formula	space group	case	theory	remark	result	expt.
BaAu5	P6/mmm	+1.5% uniaxial strain along [1-100]	PBEsol+SOC	-	calculated band gap Eg 0.0 eV	unstrained BaAu5 (P6/mmm): band gap 0 eV (a metal, no gap)
AsBiCoRh	P3m1	-	PBE	-	lattice parameter a 3.828 Å; cell parameter along the c axis 5.591 Å; mass density 10.43 g/cc; mean nearest-neighbour (NN) spacing 2.534 Å	-
B₆N₅P	R32	at 2 GPa	PBEsol	-	calculated minimum direct energy gap 1.783 eV	-
AuAgGa2	Fm-3m	at 12 GPa	revPBE	-	mean density of states in a window of roughly ±0.2 eV centred on EF 0.379 states/eV per atom; average Fermi velocity 10.56 10⁵ m/s	-
Zr3Ge3N8	P-6	-	LDA	-	electron effective mass 0.34 m0	-
MoCrO4	Cmm2	-1% uniaxial strain along [100]	MACE-MPA-0 (machine-learned potential)	doubtful: it relaxed to a cell whose proportions differ from the given one's by over 8%	total energy per atom referenced to zero strain 1.457 meV atom⁻¹; uniaxial stress (+ tensile, − compressive) -4.179 GPa	-
ordered Hf₀.₂₅Zr₀.₇₅O₂	C2/c	-	rSCAN	doubtful: it includes the strain energy of another functional's geometry	ΔEf -3.8 eV/atom	-
Zr2NO	R-3m	-	SevenNet-0 (machine-learned potential)	-	elastic tensor component C44 58.10 GPa; Poisson's ratio (Hill) 0.390; vL (polycrystal) 6.094 km s⁻¹; transverse acoustic velocity vT in polycrystalline form 2.592 km s⁻¹; Debye temperature (elastic) 378.2 K	-
AlB₂N₂P	Cm	-0.5% biaxial strain in the (001) plane	r2SCAN+D3(BJ)	-	atomic volume 11 Å³ per atom	-
Ir-Cu compound IrCu	P6̄m2	+2.25% biaxial strain in the (0001) plane, other dimensions held	PBEsol	-	mean nearest-neighbour (NN) spacing 2.650 Å; minimum distance from Cu to its nearest neighbors 2.650 Å; longest Cu bond length in the first coordination shell 2.714 Å	-
ordered Sr₀.₇₅Ca₀.₂₅Se	Cmmm	-	PET-OMAD-S+D3(BJ) (machine-learned potential)	without LO-TO splitting	highest phonon wavenumber at q = 0 (without LO–TO splitting) 206 cm-1	-
Pa-Ir compound PaIr₃	Pm3̄m	+2.4% biaxial strain in the (001) plane, other dimensions held	PET-MAD-S 1.6 (machine-learned potential)	-	total energy per atom referenced to zero strain 35.44 meV atom⁻¹; half-trace of the in-plane stress tensor (compression negative) 13.24 GPa	-
Ti2N2ClBr	Pmm2	-	optB88-vdW	-	atomic volume 18 Å³ per atom	-
InNbO₂Te₂	P2₁	-1% uniaxial strain along [001]	PBEsol	-	lattice parameter a 6.421 Å; lattice parameter b 6.099 Å; cell parameter along the c axis 6.357 Å; mass density 6.706 g/cc; mean nearest-neighbour (NN) spacing 2.269 Å; minimum distance from O to its nearest neighbors 1.826 Å	-
W2MoGe3Si3	I4mm	-	revTPSS	-	ΔEf -0.4 eV/atom	-
TiSiO4	F-43m	+1.5% biaxial strain in the (001) plane, other dimensions held	SevenNet-0+D3(BJ) (machine-learned potential)	-	total energy per atom referenced to zero strain 7.040 meV atom⁻¹; half-trace of the in-plane stress tensor (compression negative) 3.517 GPa	-
Mg2BiCl	R3m	-	MACE-MPA-0 (machine-learned potential)	without LO-TO splitting	highest phonon wavenumber at q = 0 (without LO–TO splitting) 249 cm-1	-
Cd₂SeTe₃Zn₂	C2	-	PET-OMAD-S+D3(BJ) (machine-learned potential)	-	atomic volume 28 Å³ per atom	-
L12 Ag₃Au	-	-	LDA (VWN)	-	average Fermi velocity 10.41 10⁵ m/s	-
magnesium tin cadmium oxide (MgSn₃Cd₂O₆)	P4mm	at 4.5 GPa	PBE+D3(BJ)	doubtful: the gap is so narrow that the bands may be inverted	electron effective mass 1.30 m0	-
chalcopyrite MgN₂Si	-	+1% uniaxial strain along [110]	PET-OMAD-S+D3(BJ) (machine-learned potential)	-	atomic volume 10 Å³ per atom	-
ordered ZnSe₀.₅Te₀.₅	Pmc2₁	Pm order with 67% unlike pairs	PBEsol	-	relative energy vs. P3m1 ordering -12.97 meV atom⁻¹	-
rubidium carbide (RbC₈)	P6/mmm	-3% biaxial strain in the (0001) plane	PBE	-	total energy per atom referenced to zero strain 51.03 meV atom⁻¹; half-trace of the in-plane stress tensor (compression negative) -19.56 GPa	-
ordered Sn₀.₂₅Si₀.₂₅Ge₀.₅	R3m	+2.4% uniaxial strain along [0001]	r2SCAN	-	mean density of states in a window of roughly ±0.2 eV centred on EF 0.042 states/eV per atom	-